| crystal | space group | functional | result |
|---|---|---|---|
| SrTeO4 | P2/c | MACE-MPA-0 (machine-learned potential) | modulus of rigidity (Hill average) 33.48 GPa; VRH-averaged elastic modulus E 88.81 GPa; Poisson's ratio from the Hill-averaged bulk and shear moduli 0.326; longitudinal acoustic velocity (polycrystalline average) 5.043 km s⁻¹; polycrystalline shear wave velocity 2.560 km s⁻¹; θ$_{D}$ from the mean sound velocity 345.4 K |
| BaSr3Pd | Cmc21 | DFT (PBEsol) | modulus of rigidity (Hill average) 8.73 GPa; VRH-averaged elastic modulus E 21.89 GPa; Poisson's ratio from the Hill-averaged bulk and shear moduli 0.254; longitudinal acoustic velocity (polycrystalline average) 2.669 km s⁻¹; polycrystalline shear wave velocity 1.532 km s⁻¹; θ$_{D}$ from the mean sound velocity 142.2 K |
| Ta$_{4}$NbMo$_{2}$ | Cmmm, No. 65 | PET-MAD-S 1.6 (machine-learned potential) | modulus of rigidity (Hill average) 77.65 GPa; VRH-averaged elastic modulus E 204.9 GPa; largest normal-mode wavenumber at the simulation cell's Brillouin-zone center 331.6 1/cm; alloy formation enthalpy from the P6/mmm parent compounds Ta$_{4}$Nb$_{3}$ and Ta$_{4}$Mo$_{3}$ -1.477 meV per atom; Poisson's ratio from the Hill-averaged bulk and shear moduli 0.320; longitudinal acoustic velocity (polycrystalline average) 4.643 km s⁻¹ |
| Rb$_{2}$MoCl$_{4}$Br$_{2}$ | I4/mmm, No. 139 | PET-OMat-S (machine-learned potential) | modulus of rigidity (Hill average) 4.34 GPa; VRH-averaged elastic modulus E 11.34 GPa; largest normal-mode wavenumber at the simulation cell's Brillouin-zone center 301.7 1/cm; Poisson's ratio from the Hill-averaged bulk and shear moduli 0.307; longitudinal acoustic velocity (polycrystalline average) 2.178 km s⁻¹; polycrystalline shear wave velocity 1.149 km s⁻¹ |
| SrPdTe | I4$_{1}$md, No. 109 | PET-OMAD-S (machine-learned potential) | modulus of rigidity (Hill average) 22.61 GPa; VRH-averaged elastic modulus E 60.24 GPa; c$_{11}$ 87.74 GPa; c$_{12}$ 30.98 GPa; c$_{13}$ 47.28 GPa; c$_{33}$ 131.9 GPa |
| Mg$_{3}$HgTe$_{3}$Se | R3m, No. 160 | hybrid DFT (HSE06) | modulus of rigidity (Hill average) 14.59 GPa; VRH-averaged elastic modulus E 38.94 GPa; alloy formation enthalpy from the P-43m parent compounds Mg$_{3}$HgTe$_{4}$ and Mg$_{3}$HgSe$_{4}$ 10.10 meV per atom; Poisson's ratio from the Hill-averaged bulk and shear moduli 0.335; longitudinal acoustic velocity (polycrystalline average) 3.518 km s⁻¹; polycrystalline shear wave velocity 1.754 km s⁻¹ |
| RbScPo$_{2}$ | R-3m, No. 166 | hybrid DFT (HSE06) | modulus of rigidity (Hill average) 16.63 GPa; VRH-averaged elastic modulus E 41.63 GPa; c$_{11}$ 52.05 GPa; c$_{12}$ 15.35 GPa; c$_{13}$ 16.59 GPa; c$_{33}$ 50.15 GPa |
| Zr$_{4}$N$_{3}$ | I4/mmm, No. 139 | PET-OMat-S (machine-learned potential) | modulus of rigidity (Hill average) 109.8 GPa; VRH-averaged elastic modulus E 277.3 GPa; c$_{11}$ 381.4 GPa; c$_{12}$ 109.0 GPa; c$_{13}$ 109.3 GPa; c$_{33}$ 338.2 GPa |
| NiCu$_{2}$Sn$_{4}$ | C2/m, No. 12 | PET-OMat-S (machine-learned potential) | modulus of rigidity (Hill average) 29.87 GPa; VRH-averaged elastic modulus E 79.55 GPa; Poisson's ratio from the Hill-averaged bulk and shear moduli 0.332; longitudinal acoustic velocity (polycrystalline average) 3.835 km s⁻¹; polycrystalline shear wave velocity 1.924 km s⁻¹; θ$_{D}$ from the mean sound velocity 239.0 K |
| Ta$_{3}$V$_{2}$C$_{5}$ | I4/mmm, No. 139 | PET-OMAD-S (machine-learned potential) | modulus of rigidity (Hill average) 170.9 GPa; VRH-averaged elastic modulus E 429.8 GPa; c$_{11}$ 531.0 GPa; c$_{12}$ 240.7 GPa; c$_{13}$ 131.5 GPa; c$_{33}$ 591.6 GPa |
| AuCu$_{5}$AgIn$_{2}$ | Cm, No. 8 | PET-OMat-S (machine-learned potential) | modulus of rigidity (Hill average) 26.65 GPa; VRH-averaged elastic modulus E 73.79 GPa; largest normal-mode wavenumber at the simulation cell's Brillouin-zone center 180.0 1/cm; alloy formation enthalpy from the C2/m parent compounds AuAg$_{6}$In$_{2}$ and AuCu$_{6}$In$_{2}$ 25.29 meV per atom; Poisson's ratio from the Hill-averaged bulk and shear moduli 0.385; longitudinal acoustic velocity (polycrystalline average) 3.730 km s⁻¹ |
| GaScO$_{3}$ | R3c, No. 161 | DFT (PBEsol) | modulus of rigidity (Hill average) 77.40 GPa; VRH-averaged elastic modulus E 204.0 GPa; c$_{11}$ 328.1 GPa; c$_{12}$ 171.8 GPa; c$_{13}$ 116.2 GPa; c$_{33}$ 251.0 GPa |
| LiCdInTe$_{3}$ | P1, No. 1 | DFT (r2SCAN) | modulus of rigidity (Hill average) 12.31 GPa; VRH-averaged elastic modulus E 32.39 GPa; Poisson's ratio from the Hill-averaged bulk and shear moduli 0.316; longitudinal acoustic velocity (polycrystalline average) 3.014 km s⁻¹; polycrystalline shear wave velocity 1.563 km s⁻¹; θ$_{D}$ from the mean sound velocity 160.9 K |
| TiNb$_{2}$Zn$_{6}$ | P6/mmm, No. 191 | PET-OMat-S (machine-learned potential) | modulus of rigidity (Hill average) 68.28 GPa; VRH-averaged elastic modulus E 171.7 GPa; c$_{11}$ 219.9 GPa; c$_{12}$ 63.10 GPa; c$_{13}$ 82.87 GPa; c$_{33}$ 167.5 GPa |
| Ta$_{3}$NbP$_{4}$ | Cm, No. 8 | PET-OMAD-S (machine-learned potential) | modulus of rigidity (Hill average) 103.5 GPa; VRH-averaged elastic modulus E 256.9 GPa; largest normal-mode wavenumber at the simulation cell's Brillouin-zone center 424.8 1/cm; alloy formation enthalpy from the Cmcm parent compounds TaP and NbP -0.572 meV per atom; Poisson's ratio from the Hill-averaged bulk and shear moduli 0.241; longitudinal acoustic velocity (polycrystalline average) 5.367 km s⁻¹ |
| ScCoGe | P-62m, No. 189 | MACE-MPA-0 (machine-learned potential) | modulus of rigidity (Hill average) 60.03 GPa; VRH-averaged elastic modulus E 155.7 GPa; c$_{11}$ 193.8 GPa; c$_{12}$ 88.05 GPa; c$_{13}$ 102.7 GPa; c$_{33}$ 174.3 GPa |
| Y$_{2}$ScIrGa$_{3}$Ge$_{2}$ | Amm2, No. 38 | PET-MAD-S 1.6 (machine-learned potential) | modulus of rigidity (Hill average) 60.12 GPa; VRH-averaged elastic modulus E 147.7 GPa; Poisson's ratio from the Hill-averaged bulk and shear moduli 0.228; longitudinal acoustic velocity (polycrystalline average) 4.759 km s⁻¹; polycrystalline shear wave velocity 2.825 km s⁻¹; θ$_{D}$ from the mean sound velocity 350.0 K |
| WPt5 | R32 | EAM (force field) | modulus of rigidity (Hill average) 43.50 GPa; VRH-averaged elastic modulus E 122.7 GPa; c$_{11}$ 312.2 GPa; c$_{12}$ 218.7 GPa; c$_{13}$ 167.8 GPa; c$_{33}$ 331.3 GPa |
| Sr2CdO3 | Immm | DFT (PBEsol) | modulus of rigidity (Hill average) 44.85 GPa; VRH-averaged elastic modulus E 117.7 GPa; Poisson's ratio from the Hill-averaged bulk and shear moduli 0.312; longitudinal acoustic velocity (polycrystalline average) 5.215 km s⁻¹; polycrystalline shear wave velocity 2.725 km s⁻¹ |
| MgTl2ZnF6 | P4/mmm | DFT (PBEsol) | modulus of rigidity (Hill average) 34.73 GPa; VRH-averaged elastic modulus E 91.03 GPa; c$_{11}$ 128.4 GPa; c$_{12}$ 53.04 GPa |
| Ag$_{4}$CuPd$_{5}$ | Amm2, No. 38 | SevenNet-0 (machine-learned potential) | modulus of rigidity (Hill average) 30.29 GPa; VRH-averaged elastic modulus E 83.87 GPa; largest normal-mode wavenumber at the simulation cell's Brillouin-zone center 182.4 1/cm; alloy formation enthalpy from the I4/mmm parent compounds Ag$_{2}$Cu$_{3}$ and Ag$_{2}$Pd$_{3}$ -30.89 meV per atom; Poisson's ratio from the Hill-averaged bulk and shear moduli 0.384; longitudinal acoustic velocity (polycrystalline average) 3.894 km s⁻¹ |
| Ca4HfNb3N8 | R-3m | PET-OMat-S (machine-learned potential) | modulus of rigidity (Hill average) 130.9 GPa; VRH-averaged elastic modulus E 316.0 GPa; c$_{11}$ 368.0 GPa; c$_{12}$ 90.63 GPa; c$_{13}$ 91.79 GPa; c$_{33}$ 335.6 GPa |
| MnCrFe4Pt2Pd4 | P-1 | PET-OMat-S (machine-learned potential) | modulus of rigidity (Hill average) 72.53 GPa; VRH-averaged elastic modulus E 185.6 GPa; largest normal-mode wavenumber at the simulation cell's Brillouin-zone center 238.0 1/cm; alloy formation enthalpy from the C2/m parent compounds MnFe$_{2}$PtPd$_{2}$ and CrFe$_{2}$PtPd$_{2}$ -0.362 meV per atom; Poisson's ratio from the Hill-averaged bulk and shear moduli 0.280; longitudinal acoustic velocity (polycrystalline average) 4.606 km s⁻¹ |
| MgCd$_{3}$TeSe$_{3}$ | R3m, No. 160 | MACE-MPA-0+D3(BJ) (machine-learned potential) | modulus of rigidity (Hill average) 12.70 GPa; VRH-averaged elastic modulus E 34.71 GPa; largest normal-mode wavenumber at the simulation cell's Brillouin-zone center 263.6 1/cm; alloy formation enthalpy from the P-43m parent compounds MgCd$_{3}$Te$_{4}$ and MgCd$_{3}$Se$_{4}$ 12.41 meV per atom; Poisson's ratio from the Hill-averaged bulk and shear moduli 0.367; longitudinal acoustic velocity (polycrystalline average) 3.447 km s⁻¹ |